We ran HSE06 on a complex of hafnium substituting for aluminum and magnesium substituting for aluminum in wurtzite aluminium nitride (charge -1, spin 1/2, about Cs symmetry, nucleus: Al with 4 N at 1.89 to 1.93 Å, 2.98 Å from the atom with the most spin, mean of 2 alike) (remark: the isotropic part lacks core polarization) and found that its ²⁷Al isotropic hyperfine coupling constant is 12.1 MHz and its ²⁷Al anisotropic hyperfine constant b (A∥ = a + 2b) is 7.98 MHz.